Calculated properties

* Ge5Sn3 (P3m1): PET-OMat-S (machine-learned potential) atomic volume 28.5 A^3/atom